First-principles data

the reaction Pt(MeCp)(CH3)3* + O* → Pt(cyclo[C(CH2)CHCHCHCH])(CH3)3* + OH* on Pt(111) by RPBE//rev-vdW-DF2 (remark: this method puts whole depositions too far uphill; an adsorbate's ring lies on the surface, and has nearly left its metal) => reaction energy at infinite separation of the adsorbed species -0.34 eV
bare monoclinic HfO2(001), N atom (bonded to N, and to Hf of the surface) of intact adsorbed N2, coverage 0.95 per nm² by PBEsol ΔSCF on r2SCAN+rVV10 geometries (remark: its lab check passed, but had no case like this; the surface is metastable, as it has a lower form; less sure, as electrons probably drifted into a level that the hole pulls down) => N 1s BE (vs. E_vac of the adsorbate-free surface, one-point calibration to experiment) 408.24 eV
amorphous Ga-Zn oxide (Ga:Zn = 2:1), O atom (bonded to 3 Ga at 1.87 to 1.96 Å), defect-free, quenched sample 4 by r2SCAN with semicore states (remark: such values missed their lab check; a learned potential made the glass) => ¹⁷O C_Q 5.27 MHz
the reaction AlH(CH3)2* → AlH(CH3)* + CH3* on Al-terminated Al3Ti(110) precovered with 6.4 I per nm², 1.4 nm² cell by harmonic transition-state theory on RPBE//rev-vdW-DF2 (remark: the surface itself rearranges; the layer rearranges into a lower form than its reference; an adsorbed state may be short-lived; the layer has a lower arrangement that the search missed; counts from the reactant's rearranged layer) => log₁₀ of the forward rate constant kf (s⁻¹) at 200 °C 4.0, log₁₀ of the forward rate constant kf (s⁻¹) at 300 °C 5.4, log₁₀ of the forward rate constant kf (s⁻¹) at 400 °C 6.4
δ-phase ZnCl2(100), reaction Zn(tfac)* + Cl* → Zn vacancy + ZnCl(tfac)(g) (tfac = trifluoroacetylacetonate) at a top Zn atom (originally bonded to 4 Cl), 1.82 nm² supercell by HSE06-D3(BJ)//r2SCAN+rVV10 (remark: not checked against measurements) => energy required for desorption of the etch product 2.24 eV
β-ZrF4(100) with one additional formula unit of ZrF4, reaction Zr(OiPr)4* → Zr(OiPr)4(g) at the added Zr atom (originally bonded to 6 F), 1.54 nm² supercell by r2SCAN+rVV10 (remark: not checked against measurements; a state may be metastable) => energy required for desorption of the etch product 3.40 eV
amorphous oxide with a metal composition of In:Ga:Zn = 2:1:3, Ga atom (bonded to 4 O; 3.82 Å from the defect) at an O vacancy holding one H (charge +1; as H on metal; the missing O was bonded to 1 In and 2 Zn; nearest metals Zn at 1.8 Å, In at 2.0 Å, Zn at 2.6 Å, Zn at 3.4 Å and Zn at 3.4 Å) by DFT (r2SCAN) (remark: not checked against measurements; a learned potential made the glass; without the cell's charged background, about 0.2 eV higher per unit of positive charge; with the core hole its sign may differ) => initial-state gallium 1s core-electron binding energy minus its mean value in the film without defects 0.07 eV, initial-state chemical shift of the Ga 1s XPS binding energy from the same atom's defect-free value 0.07 eV
a-In-Zn-O (cation ratio In:Zn = 2:1), In atom (bonded to 5 O; to 4 O without the defect; 3.18 Å from the defect) at an O vacancy (charge +2; the missing O was bonded to 3 In; nearest metals In at 2.4 Å, In at 2.5 Å, Zn at 2.8 Å, In at 3.2 Å and In at 3.4 Å) by LAK on r2SCAN geometries (remark: such values missed their lab check, which had only other elements; a learned potential made the glass) => ¹¹⁵In C_Q 286 MHz
Th diffusion along the Σ9 (114)[1-10] symmetric tilt grain boundary in fcc Ir by DFT (r2SCAN) (remark: this method missed its lab check) => diffusion activation energy along [1-10], including any defect formation 1.99 eV, diffusion activation energy along [22-1], including any defect formation 4.82 eV, activation energy in the easiest direction minus the bulk value -1.01 eV, activation energy of the triple product sδD_gb minus that of bulk diffusion (easiest direction) -4.54 eV
single Ni adatom at a square-microfacet (A-type) step on the Re(0001) surface by transition-state theory on PBEsol with r2SCAN+rVV10's prefactor (remark: the same calculation in r2SCAN+rVV10 missed its lab check on barriers) => hopping rate per path along the step edge, at its foot, at 25 °C 0.00022 s⁻¹, hopping rate per path along the step edge, at its foot, at 100 °C 0.45 s⁻¹, hopping rate per path along the step edge, at its foot, at 250 °C 2700 s⁻¹, hopping rate per path along the step edge, at its foot, at 400 °C 330000 s⁻¹
GaAl3P4 (P-43m), K on Al's site, an ordered alloy by DD-RSH-CAM (remark: a charge may not be stable) => transition level ε(3+/+) measured from the VBM 0.12 eV, transition level ε(3+/+) measured down from the CBM 2.34 eV
elementary step Si2H6* → 2 SiH3* on a Mo3Si(110) slab with Si termination and 3.0 CO/nm² precoverage, supercell area of 1.35 nm² by optB88-vdW//rev-vdW-DF2 (remark: the same calculation in rev-vdW-DF2 missed its lab check on clean surfaces' barriers) => reverse reaction barrier with respect to separately adsorbed products 0.65 eV, apparent activation energy relative to the gas-phase reactant -1.42 eV
Au (Fm-3m), interstitial C, under 1 bar each of CH4 and H2, if no compound forms by r2SCAN+rVV10 on rescaled r2SCAN geometries (remark: the same calculation in r2SCAN missed its lab check on heats of solution) => base-10 logarithm of the solid solubility of carbon at 100 °C in atoms per matrix atom -63.8, base-10 logarithm of the solid solubility of carbon at 400 °C in atoms per matrix atom -32.9, base-10 logarithm of the solid solubility of carbon at 800 °C in atoms per matrix atom -18.3
WF on the Si-terminated tetragonal WSi2(112) surface at an initial O coverage of 9.6 atoms/nm², supercell area of 1.24 nm² by optB88-vdW//rev-vdW-DF2 (remark: the same calculation in rev-vdW-DF2 missed its lab check on clean surfaces; the surface itself rearranges; the layer rearranges into a lower form than its reference; an adsorbed state may be short-lived; the search may have missed a lower arrangement of the layer; may include a further rebuilding of the surface) => formation energy referenced to solid W and gas-phase HF and H2 -0.29 eV, change in adsorption energy relative to the clean surface (positive = weaker binding) 0.59 eV
alpha-cristobalite SiO2 (101) surface carrying 4.9 × 10¹⁴ single silanols/cm², band of the rock of CH3 bonded to Ga (mixed with the motion of the slab's own bonds; 4 modes per cell) at the reacting site after the step O-SiMe3* + GaMe3 → O-GaMe2* + SiMe4 (earlier: SiMe3(NMe2) binds at O-H and loses NMe2 as HNMe2), 1.6 nm² surface cell by DFT-PBEsol (remark: not checked against measurements; the product may have lower forms; less sure, as it couples to atoms that were held; rough, from few k-points) => infrared band strength per cell, summed over the two in-plane axes 380 km/mol
pristine (110) face of NiAl, ordered monolayer of the phosphonic acid C18H39O3P (R-PO(OH)2 → RPO3H* + ½ H2, R = octadecyl), molecular coverage 4.33 nm⁻², 1 per periodic cell by r2SCAN+rVV10 on rev-vdW-DF2 geometries (remark: not checked against measurements) => reaction energy per molecule relative to the uncoated surface and gas-phase molecules (negative = favorable) -3.79 eV, work function of the unfunctionalized surface 4.90 eV